Relaxed structures from a DFT study of Sb on N's site at the intrinsic stacking fault on (111) in AlN (F-43m)

They can include metastable forms, forms that only their symmetry keeps from distorting, and reference structures, such as a clean host or a free molecule. Many lattices were held, and may come from another functional. Learned potentials proposed many of the starting structures, and made any amorphous part.

A periodic cell with the fault and a point defect at one site (132 Al, 131 N and 1 Sb atoms), relaxed in r2SCAN:
264
Lattice="9.2651 -5.3492 0 0 10.6984 0 0 0 27.6933" pbc="T T T"
Al 4.636 -2.675 0.027
Al 7.727 -2.677 0.036
Al 0.001 0.001 0.033
Al 3.089 0.001 0.033
Al 6.179 -0.001 0.027
Al 1.545 2.675 0.033
Al 4.628 2.672 0.036
Al 7.719 2.674 0.027
Al 6.175 5.348 0.027
Al 0.001 5.352 0.027
Al 3.089 5.352 0.027
Al 1.545 8.031 0.036
N 4.634 -2.675 1.918
N 7.724 -2.675 1.924
N 0.001 0 1.923
N 3.089 0 1.923
N 6.179 0 1.918
N 1.545 2.675 1.923
N 4.631 2.674 1.924
N 7.72 2.674 1.918
N 6.176 5.349 1.918
N 0 5.351 1.918
N 3.089 5.351 1.918
N 1.545 8.027 1.924
Al 6.178 -3.567 2.542
Al 1.545 -0.89 2.546
Al 4.634 -0.892 2.542
Al 7.723 -0.891 2.542
Al 0.002 1.783 2.546
Al 3.088 1.783 2.546
Al 6.177 1.782 2.542
Al 1.545 4.459 2.542
Al 4.632 4.458 2.542
Al 7.72 4.457 2.542
Al 0 7.133 2.542
Al 3.089 7.133 2.542
N 6.178 -3.567 4.432
N 1.545 -0.891 4.435
N 4.634 -0.892 4.432
N 7.722 -0.892 4.432
N 0.001 1.783 4.435
N 3.088 1.783 4.435
N 6.177 1.782 4.432
N 1.545 4.459 4.432
N 4.632 4.458 4.432
N 7.72 4.457 4.432
N 0 7.133 4.432
N 3.089 7.133 4.432
Al 7.721 -4.458 5.055
Al 3.089 -1.783 5.055
Al 6.178 -1.784 5.054
Al 1.544 0.892 5.058
Al 4.633 0.891 5.055
Al 7.721 0.892 5.053
Al 0.001 3.566 5.055
Al 3.088 3.566 5.055
Al 6.176 3.566 5.054
Al 1.544 6.242 5.054
Al 4.633 6.241 5.053
Al 0 8.916 5.055
N 7.722 -4.458 6.945
N 3.089 -1.782 6.945
N 6.178 -1.784 6.943
N 1.544 0.891 6.948
N 4.632 0.891 6.945
N 7.721 0.891 6.941
N 0.001 3.566 6.945
N 3.087 3.566 6.945
N 6.175 3.565 6.943
N 1.544 6.243 6.943
N 4.633 6.241 6.941
N 0 8.916 6.945
Al 4.633 -2.675 7.563
Al 7.722 -2.676 7.567
Al 0 0 7.569
Al 3.088 0 7.569
Al 6.177 0 7.563
Al 1.544 2.674 7.569
Al 4.631 2.674 7.567
Al 7.721 2.674 7.563
Al 0 5.35 7.563
Al 3.089 5.35 7.563
Al 6.176 5.349 7.563
Al 1.544 8.025 7.567
N 6.177 0.001 9.45
N 9.264 0 9.45
N 7.722 2.674 9.45
N 3.09 5.349 9.45
N 6.176 5.35 9.45
N 4.632 8.023 9.45
N 7.723 -2.676 9.458
N 0.001 0 9.461
N 3.088 0 9.461
N 1.544 2.674 9.461
N 4.63 2.673 9.458
N 1.544 8.026 9.458
Al 6.174 -3.565 10.074
Al 1.544 -0.89 10.086
Al 4.636 -0.894 10.071
Al 7.719 -0.89 10.074
Al 0.001 1.782 10.086
Al 3.087 1.782 10.086
Al 6.179 1.784 10.074
Al 1.544 4.462 10.071
Al 4.635 4.459 10.074
Al 7.717 4.456 10.071
Al -0.001 7.13 10.074
Al 3.089 7.13 10.074
N 1.544 -0.89 11.985
N 4.639 -0.896 11.955
N 7.716 -0.888 11.961
N 0.001 1.782 11.985
N 3.087 1.782 11.985
N 6.182 1.785 11.961
N 9.264 1.777 11.961
N 1.544 4.466 11.955
N 4.637 4.461 11.961
N 7.714 4.453 11.955
N 3.089 7.126 11.961
N 6.171 7.134 11.961
Al 3.103 -1.793 12.576
Al 6.18 -1.785 12.596
Al 1.544 0.891 12.613
Al 4.648 0.883 12.576
Al 7.721 0.891 12.598
Al -0.001 3.584 12.576
Al 3.089 3.584 12.576
Al 6.174 3.564 12.596
Al 9.25 3.556 12.576
Al 1.544 6.244 12.596
Al 4.632 6.241 12.598
Al 7.705 6.232 12.576
N 9.263 -1.75 14.445
N 4.662 0.877 14.445
N 9.237 3.548 14.445
N 3.09 3.599 14.445
N 7.691 6.226 14.445
N 3.116 8.897 14.445
N 6.182 -1.786 14.48
N 1.544 0.891 14.536
N 7.721 0.891 14.48
N 6.171 3.563 14.48
N 1.544 6.247 14.48
N 4.632 6.241 14.48
Al 9.195 -3.526 15.01
Al 3.159 1.824 15.01
Al 1.544 9.725 15.01
Al 4.638 -0.894 15.098
Al 7.718 -0.885 15.106
Al 6.184 1.782 15.106
Al 9.261 1.777 15.106
Al 1.544 4.463 15.098
Al 4.635 4.464 15.106
Al 7.716 4.455 15.098
Al 3.092 7.127 15.106
Al 6.17 7.132 15.106
N 9.183 -3.518 16.86
N 3.171 1.831 16.861
N 1.544 9.712 16.86
N 4.629 -0.89 16.988
N 7.716 -0.886 16.989
Al 1.544 0.892 17.03
N 6.184 1.785 16.989
N 9.263 1.776 16.989
N 1.544 4.454 16.988
N 4.638 4.463 16.989
N 7.724 4.46 16.988
N 3.091 7.125 16.989
N 6.169 7.134 16.989
Al 3.091 -1.786 17.614
Al 6.178 -1.783 17.614
Al 9.264 -1.779 17.614
Al 4.636 0.891 17.614
Al 7.721 0.892 17.611
Al 3.09 3.57 17.614
Al 6.176 3.566 17.614
Al 9.263 3.563 17.614
Al 1.544 6.242 17.614
Al 4.633 6.241 17.611
Al 7.717 6.24 17.614
Sb 1.545 0.892 19.415
N 6.2 -1.796 19.515
N 9.213 -1.664 19.524
N 4.762 0.878 19.524
N 7.721 0.892 19.504
N 9.189 3.461 19.524
N 6.155 3.554 19.515
N 3.142 3.685 19.524
N 4.633 6.241 19.504
N 7.592 6.228 19.524
N 1.545 6.267 19.515
N 3.165 8.811 19.524
Al 7.741 -2.686 20.149
Al 4.613 2.663 20.149
Al 1.545 8.047 20.149
Al 6.256 -0.029 20.151
Al 9.251 0.083 20.151
Al 7.657 2.621 20.151
Al 6.098 5.321 20.151
Al 3.103 5.433 20.151
Al 4.698 7.97 20.151
Al 3.432 -0.198 20.299
Al 1.545 3.072 20.299
Al 8.922 5.151 20.299
N 7.736 -2.682 22.047
N 4.619 2.667 22.047
N 1.545 8.041 22.047
N 4.662 -2.683 22.056
N 6.199 -0.02 22.056
N 7.693 2.666 22.056
N 6.156 5.33 22.056
N 0.007 5.379 22.056
N 3.082 5.379 22.056
N 3.162 -0.041 22.158
N 1.545 2.759 22.159
N 9.193 5.308 22.158
Al 1.545 -0.887 22.689
Al 7.746 -0.899 22.681
Al 0.004 1.782 22.689
Al 3.086 1.782 22.689
Al 6.158 1.766 22.681
Al 9.26 1.809 22.681
Al 4.609 4.45 22.681
Al 6.196 7.116 22.681
Al 3.094 7.158 22.681
Al 4.692 -0.925 22.752
Al 7.663 4.425 22.752
Al 1.545 4.526 22.752
N 1.545 -0.89 24.589
N 4.659 -0.906 24.623
N 7.733 -0.895 24.575
N 0.002 1.783 24.589
N 3.088 1.783 24.589
N 6.168 1.776 24.575
N 9.264 1.795 24.575
N 7.696 4.443 24.623
N 1.545 4.488 24.623
N 4.622 4.454 24.575
N 3.091 7.145 24.575
N 6.187 7.125 24.575
Al 3.092 -1.777 25.214
Al 6.2 -1.795 25.22
Al 1.545 0.892 25.211
Al 4.63 0.887 25.214
Al 7.722 0.892 25.197
Al 0.007 3.566 25.214
Al 3.083 3.566 25.214
Al 6.155 3.554 25.22
Al 9.263 3.572 25.214
Al 4.633 6.241 25.197
Al 7.725 6.236 25.214
Al 1.545 6.267 25.22
N 7.722 -4.458 27.104
N 3.09 -1.782 27.104
N 6.187 -1.788 27.106
N 1.545 0.892 27.103
N 4.633 0.891 27.104
N 7.722 0.892 27.09
N 0.002 3.567 27.104
N 3.088 3.567 27.104
N 6.168 3.561 27.106
N 4.633 6.241 27.09
N 1.545 6.252 27.106
N 0 8.917 27.104

A periodic cell with the fault and a point defect at one site (132 Al, 131 N and 1 Sb atoms), relaxed in r2SCAN:
264
Lattice="9.2651 -5.3492 0 0 10.6984 0 0 0 27.6933" pbc="T T T"
Al 7.743 -2.686 0.022
Al 6.259 -0.028 0.022
Al 9.25 0.087 0.022
Al 7.655 2.619 0.022
Al 4.611 2.663 0.022
Al 6.095 5.321 0.022
Al 3.104 5.436 0.022
Al 1.544 8.05 0.022
Al 4.699 7.969 0.022
Al 3.452 -0.209 0.182
Al 1.545 3.095 0.182
Al 8.902 5.14 0.182
N 4.662 -2.683 1.928
N 7.737 -2.682 1.919
N 6.2 -0.02 1.928
N 4.617 2.667 1.919
N 7.692 2.667 1.928
N 6.154 5.33 1.928
N 0.007 5.38 1.928
N 3.082 5.38 1.928
N 1.544 8.043 1.919
N 3.167 -0.044 2.041
N 1.544 2.767 2.041
N 9.186 5.305 2.041
Al 1.544 -0.887 2.564
Al 4.696 -0.927 2.632
Al 7.747 -0.899 2.554
Al 0.003 1.783 2.564
Al 3.085 1.782 2.564
Al 6.157 1.766 2.554
Al 9.26 1.81 2.554
Al 7.658 4.423 2.632
Al 1.544 4.531 2.632
Al 4.607 4.451 2.554
Al 6.197 7.115 2.554
Al 3.094 7.16 2.554
N 7.733 -0.895 4.449
N 6.167 1.776 4.448
N 9.263 1.797 4.448
N 4.621 4.455 4.448
N 3.091 7.146 4.448
N 6.187 7.125 4.449
N 1.544 -0.89 4.465
N 4.661 -0.907 4.5
N 0.001 1.783 4.465
N 3.088 1.784 4.465
N 7.693 4.442 4.5
N 1.544 4.491 4.5
Al 3.091 -1.777 5.089
Al 6.201 -1.796 5.096
Al 1.544 0.892 5.087
Al 4.629 0.887 5.089
Al 7.721 0.892 5.07
Al 0.007 3.567 5.089
Al 3.082 3.567 5.089
Al 6.152 3.553 5.096
Al 9.262 3.573 5.089
Al 4.633 6.242 5.07
Al 7.724 6.236 5.089
Al 1.544 6.27 5.096
N 7.721 -4.458 6.979
N 3.089 -1.781 6.979
N 6.187 -1.788 6.981
N 1.544 0.893 6.978
N 4.632 0.891 6.979
N 7.721 0.892 6.963
N 0.001 3.567 6.979
N 3.088 3.567 6.979
N 6.167 3.561 6.982
N 4.633 6.242 6.963
N 1.544 6.254 6.981
N -0.001 8.917 6.979
Al 4.635 -2.675 7.595
Al 7.727 -2.677 7.606
Al 0.001 0.001 7.602
Al 3.088 0.001 7.602
Al 6.179 -0.001 7.595
Al 1.545 2.675 7.602
Al 4.627 2.672 7.606
Al 7.718 2.674 7.595
Al 6.175 5.348 7.595
Al 0.001 5.353 7.596
Al 3.088 5.353 7.595
Al 1.544 8.032 7.606
N 4.634 -2.675 9.486
N 7.724 -2.675 9.494
N 0.001 0.001 9.492
N 3.089 0.001 9.491
N 6.179 0.001 9.486
N 1.545 2.676 9.492
N 4.631 2.674 9.494
N 7.721 2.675 9.486
N 6.176 5.35 9.486
N 0 5.352 9.486
N 3.089 5.351 9.486
N 1.545 8.027 9.494
Al 6.178 -3.566 10.112
Al 1.545 -0.889 10.116
Al 4.634 -0.891 10.111
Al 7.722 -0.89 10.112
Al 0.002 1.783 10.116
Al 3.088 1.783 10.116
Al 6.177 1.783 10.112
Al 1.545 4.46 10.111
Al 4.632 4.459 10.112
Al 7.721 4.458 10.111
Al 0 7.134 10.112
Al 3.09 7.134 10.112
N 6.177 -3.565 12.001
N 1.545 -0.89 12.004
N 4.634 -0.891 12.001
N 7.722 -0.89 12.001
N 0.001 1.784 12.004
N 3.089 1.784 12.004
N 6.178 1.784 12.001
N 1.545 4.459 12.001
N 4.633 4.459 12.001
N 7.721 4.458 12.001
N 0.001 7.133 12.001
N 3.09 7.133 12.001
Al 7.721 -4.457 12.624
Al 3.09 -1.783 12.624
Al 6.178 -1.782 12.624
Al 1.545 0.893 12.627
Al 4.634 0.892 12.624
Al 7.722 0.893 12.625
Al 0.001 3.568 12.624
Al 3.09 3.568 12.624
Al 6.177 3.567 12.624
Al 1.545 6.242 12.624
Al 4.633 6.242 12.625
Al 0.001 8.916 12.624
N 7.721 -4.456 14.503
N 3.09 -1.783 14.503
N 6.178 -1.782 14.503
N 1.545 0.893 14.505
N 4.635 0.893 14.503
N 7.722 0.893 14.503
N 0 3.568 14.503
N 3.091 3.568 14.503
N 6.178 3.567 14.503
N 1.546 6.242 14.503
N 4.634 6.242 14.503
N 0.001 8.915 14.503
Al 6.177 -3.565 15.118
Al 1.545 -0.892 15.114
Al 4.633 -0.89 15.114
Al 7.721 -0.889 15.118
Al 0 1.785 15.114
Al 3.091 1.785 15.114
Al 6.179 1.785 15.117
Al 1.546 4.458 15.114
Al 4.635 4.46 15.117
Al 7.723 4.459 15.114
Al 0.001 7.132 15.118
Al 3.09 7.132 15.118
N 6.175 -3.563 16.998
N 1.545 -0.892 16.993
N 4.631 -0.889 16.992
N 7.719 -0.889 16.998
N 0 1.785 16.993
N 3.091 1.785 16.993
N 6.181 1.786 16.997
N 1.546 4.455 16.992
N 4.637 4.46 16.997
N 7.726 4.461 16.992
N 0.001 7.13 16.998
N 3.09 7.13 16.998
Al 7.721 -4.455 17.605
Al 3.089 -1.784 17.604
Al 6.172 -1.778 17.607
Al 1.545 0.893 17.6
Al 4.635 0.894 17.605
Al 7.722 0.893 17.617
Al 0 3.568 17.605
Al 3.091 3.568 17.605
Al 6.184 3.571 17.607
Al 1.545 6.235 17.607
Al 4.634 6.242 17.617
Al 0.002 8.915 17.605
N 7.72 -4.452 19.493
N 6.164 -1.774 19.494
N 9.262 -1.783 19.493
N 1.545 0.892 19.487
N 4.636 0.897 19.493
N 7.722 0.893 19.509
N 3.094 3.567 19.493
N 6.193 3.576 19.493
N 1.545 6.225 19.494
N 4.634 6.242 19.509
N 0.004 8.912 19.493
N 3.087 8.912 19.493
Al 4.628 -2.672 20.131
Al 7.706 -2.664 20.102
Al 0 0 20.105
Al 3.091 0 20.105
Al 6.174 0.005 20.132
Al 1.546 2.678 20.105
Al 4.651 2.685 20.102
Al 7.728 2.677 20.132
Al 0 5.344 20.132
Al 3.091 5.344 20.132
Al 6.182 5.354 20.131
Al 1.545 8.006 20.102
N 4.622 -2.67 22.025
N 7.686 -2.653 21.98
N 0.002 0.001 21.994
N 3.089 0.001 21.994
N 6.169 0.009 22.025
N 9.264 -0.011 22.025
N 1.546 2.675 21.994
N 4.671 2.697 21.979
N 7.733 2.679 22.025
N 3.092 5.339 22.025
N 6.187 5.358 22.025
N 1.545 7.982 21.98
Al 6.169 -3.557 22.65
Al 9.221 -3.539 22.56
Al 7.711 -0.887 22.65
Al 3.135 1.81 22.56
Al 4.645 4.462 22.65
Al 0.004 7.122 22.65
Al 3.087 7.122 22.65
Al 1.545 9.755 22.56
Al 4.627 -0.886 22.653
Al 6.186 1.792 22.65
Al 1.545 4.451 22.653
Al 7.729 4.463 22.653
N 9.2 -3.527 24.426
N 3.155 1.822 24.425
N 1.545 9.732 24.426
N 6.171 -3.558 24.545
N 7.712 -0.888 24.544
N 6.184 1.791 24.545
N 4.643 4.461 24.544
N 0.003 7.124 24.545
N 3.086 7.124 24.544
N 4.628 -0.887 24.552
N 1.545 4.453 24.552
N 7.727 4.462 24.552
Al 1.545 0.893 24.714
Al 6.176 -1.781 25.181
Al 9.263 -1.777 25.177
Al 4.639 0.892 25.177
Al 7.721 0.893 25.172
Al 3.092 3.572 25.177
Al 6.179 3.568 25.181
Al 9.263 3.563 25.177
Al 1.545 6.24 25.181
Al 4.633 6.242 25.172
Al 7.716 6.241 25.177
Al 3.092 8.912 25.177
N 6.201 -1.795 27.083
N 9.212 -1.661 27.088
Sb 1.544 0.893 27.07
N 4.764 0.879 27.088
N 7.721 0.893 27.066
N 9.187 3.461 27.088
N 6.154 3.554 27.083
N 3.142 3.688 27.088
N 4.633 6.242 27.066
N 7.59 6.228 27.088
N 1.545 6.269 27.083
N 3.167 8.81 27.088

A periodic cell with the fault and a point defect at one site (132 Al, 131 N and 1 Sb atoms), relaxed in r2SCAN:
264
Lattice="9.2651 -5.3492 0 0 10.6984 0 0 0 27.6933" pbc="T T T"
Al 7.717 -2.671 0.006
Al 3.093 -0.001 0.006
Al 6.176 -0.001 0.001
Al 1.546 2.678 0.006
Al 4.634 2.675 0.011
Al 7.718 2.669 0.006
Al -0.001 5.346 0.011
Al 3.088 5.348 0.001
Al 6.171 5.348 0.006
Al 1.546 8.018 0.006
Al 4.63 8.024 0.01
N 4.656 -2.688 1.913
N 7.667 -2.554 1.917
Sb 0 0 1.897
N 3.219 -0.014 1.918
N 6.176 0 1.895
N 7.643 2.568 1.918
N 4.609 2.661 1.913
N 1.598 2.795 1.918
N 3.088 5.349 1.895
N 6.046 5.335 1.917
N 0 5.376 1.913
N 1.622 7.917 1.918
Al 6.198 -3.579 2.546
Al 4.714 -0.921 2.546
Al 7.705 -0.806 2.546
Al 6.11 1.727 2.546
Al 3.067 1.771 2.546
Al 4.551 4.429 2.546
Al 1.56 4.543 2.546
Al 3.155 7.076 2.546
Al 0 7.157 2.546
Al 1.907 -1.101 2.704
Al 0 2.203 2.704
Al 7.358 4.248 2.704
N 6.193 -3.575 4.443
N 3.073 1.775 4.443
N 0.001 7.15 4.443
N 4.656 -0.912 4.451
N 7.728 -0.861 4.451
N 6.148 1.774 4.451
N 4.611 4.437 4.451
N 1.538 4.488 4.451
N 3.118 7.123 4.451
N 1.623 -0.937 4.564
N 0.001 1.874 4.563
N 7.643 4.413 4.563
Al 7.725 -4.459 5.087
Al 6.203 -1.791 5.076
Al 1.542 0.89 5.088
Al 4.613 0.874 5.076
Al 7.716 0.918 5.077
Al 3.064 3.558 5.076
Al 4.653 6.223 5.076
Al 1.55 6.267 5.076
Al 0.001 8.919 5.088
Al 3.152 -1.819 5.154
Al 6.115 3.53 5.154
Al 0.001 3.639 5.154
N 7.723 -4.458 6.988
N 3.118 -1.799 7.023
N 6.19 -1.787 6.971
N 1.545 0.891 6.988
N 4.624 0.883 6.971
N 7.72 0.904 6.971
N 0.002 3.598 7.023
N 3.078 3.562 6.971
N 6.15 3.55 7.023
N 4.644 6.232 6.971
N 1.548 6.254 6.971
N 0.002 8.917 6.988
Al 4.658 -2.688 7.619
Al 7.729 -2.674 7.613
Al 0.001 0 7.611
Al 3.087 -0.005 7.613
Al 6.178 0 7.593
Al 1.539 2.675 7.613
Al 4.61 2.661 7.62
Al 7.719 2.68 7.613
Al 3.09 5.349 7.593
Al 6.182 5.344 7.613
Al 0.001 5.377 7.62
Al 1.549 8.029 7.613
N 4.645 -2.681 9.505
N 7.724 -2.675 9.503
N 0.002 -0.001 9.503
N 3.09 -0.002 9.503
N 6.179 0 9.486
N 1.545 2.674 9.503
N 4.624 2.668 9.505
N 7.722 2.675 9.503
N 3.09 5.349 9.486
N 6.179 5.348 9.503
N 0.002 5.361 9.505
N 1.547 8.024 9.503
Al 6.184 -3.57 10.129
Al 1.546 -0.892 10.125
Al 4.637 -0.894 10.119
Al 7.723 -0.889 10.119
Al 0.002 1.782 10.125
Al 3.084 1.779 10.129
Al 6.176 1.781 10.119
Al 1.546 4.46 10.119
Al 4.632 4.455 10.119
Al 7.723 4.457 10.125
Al 0.002 7.139 10.129
Al 3.093 7.13 10.119
N 6.18 -3.569 12.015
N 1.546 -0.893 12.013
N 4.636 -0.893 12.009
N 7.722 -0.891 12.009
N 0.002 1.782 12.013
N 3.088 1.781 12.015
N 6.178 1.781 12.009
N 1.546 4.458 12.009
N 4.633 4.456 12.009
N 7.723 4.456 12.013
N 0.002 7.133 12.015
N 3.091 7.13 12.009
Al 7.724 -4.459 12.636
Al 3.092 -1.785 12.633
Al 6.18 -1.784 12.633
Al 1.545 0.89 12.637
Al 4.634 0.889 12.634
Al 7.722 0.891 12.634
Al 0.002 3.566 12.632
Al 3.089 3.565 12.634
Al 6.177 3.564 12.632
Al 1.547 6.24 12.634
Al 4.635 6.239 12.634
Al 0.002 8.915 12.637
N 6.179 -1.785 14.513
N 1.546 0.889 14.515
N 4.635 0.889 14.513
N 7.722 0.889 14.513
N 0.002 3.565 14.512
N 3.09 3.564 14.513
N 6.178 3.563 14.512
N 1.546 6.238 14.513
N 4.634 6.238 14.513
N 7.723 6.238 14.515
N 0.002 8.913 14.515
N 3.091 8.913 14.512
Al 4.634 -0.894 15.126
Al 7.722 -0.894 15.126
Al 0.002 1.781 15.125
Al 3.091 1.781 15.126
Al 6.178 1.781 15.126
Al 1.546 4.455 15.126
Al 4.634 4.455 15.126
Al 7.722 4.455 15.125
Al 0.002 7.129 15.126
Al 3.09 7.13 15.126
Al 6.178 7.13 15.126
Al 1.546 9.804 15.125
N 4.633 -0.893 17.006
N 7.721 -0.895 17.006
N 0.001 1.78 17.004
N 3.091 1.781 17.006
N 6.178 1.78 17.006
N 1.546 4.454 17.006
N 4.634 4.456 17.006
N 7.722 4.455 17.004
N 0.001 7.128 17.006
N 3.088 7.13 17.006
N 6.176 7.13 17.006
N 1.545 9.804 17.004
Al 6.177 -1.785 17.619
Al 1.546 0.889 17.616
Al 4.635 0.889 17.62
Al 7.722 0.888 17.62
Al 0.001 3.562 17.616
Al 3.09 3.564 17.62
Al 6.179 3.564 17.616
Al 1.545 6.237 17.62
Al 4.632 6.239 17.619
Al 7.721 6.238 17.616
Al 0.001 8.912 17.616
Al 3.088 8.913 17.616
N 6.174 -1.784 19.509
N 1.545 0.889 19.504
N 4.635 0.891 19.509
N 7.721 0.886 19.509
N 0 3.559 19.504
N 3.091 3.565 19.509
N 6.18 3.565 19.504
N 1.544 6.235 19.509
N 4.63 6.24 19.509
N 7.72 6.239 19.504
N 0 8.911 19.504
N 3.085 8.915 19.504
Al 7.719 -2.677 20.127
Al 3.09 -0.001 20.127
Al 6.177 -0.003 20.137
Al 1.546 2.672 20.127
Al 4.639 2.676 20.129
Al 7.721 2.67 20.127
Al 0 5.339 20.129
Al 3.089 5.346 20.138
Al 6.176 5.348 20.127
Al 1.544 8.019 20.127
Al 4.626 8.025 20.129
Al 0 10.696 20.123
N 7.715 -2.678 22.015
N 3.09 0.002 22.015
N 6.176 -0.002 22.03
N 1.549 2.671 22.015
N 4.647 2.681 22.016
N 7.723 2.668 22.015
N -0.001 5.33 22.016
N 3.088 5.347 22.03
N 6.174 5.351 22.015
N 1.54 8.017 22.015
N 4.617 8.03 22.016
N -0.001 10.696 22.01
Al -0.001 1.783 22.626
Al 3.105 1.79 22.625
Al 7.718 4.454 22.626
Al -0.001 7.11 22.625
Al 6.159 7.14 22.624
Al 1.546 9.803 22.626
Al 4.628 -0.89 22.653
Al 7.719 -0.9 22.653
Al 6.182 1.782 22.653
Al 1.545 4.449 22.653
Al 4.636 4.459 22.653
Al 3.082 7.131 22.653
N 4.623 -0.885 24.548
N 7.717 -0.905 24.547
N -0.001 1.781 24.514
N 3.125 1.803 24.502
N 6.187 1.785 24.548
N 1.546 4.444 24.548
N 4.64 4.464 24.548
N 7.721 4.456 24.515
N -0.001 7.088 24.502
N 3.076 7.134 24.548
N 6.139 7.152 24.502
N 1.543 9.805 24.515
Al 1.589 0.916 25.08
Al 7.674 6.265 25.08
Al -0.001 8.861 25.08
Al 6.164 -1.782 25.173
Al 9.264 -1.793 25.176
Al 4.64 0.898 25.173
Al 7.723 0.878 25.173
Al 3.099 3.568 25.174
Al 6.183 3.568 25.176
Al 1.54 6.227 25.173
Al 4.623 6.247 25.173
Al 3.081 8.917 25.176
N 1.609 0.929 26.946
N 7.654 6.278 26.946
N -0.001 8.838 26.946
N 6.166 -1.782 27.068
N 4.638 0.898 27.068
N 7.723 0.881 27.068
N -0.001 3.559 27.075
N 3.097 3.567 27.068
N 6.181 3.568 27.075
N 1.541 6.23 27.068
N 4.625 6.247 27.068
N 3.082 8.917 27.075
Al -0.001 10.697 27.234
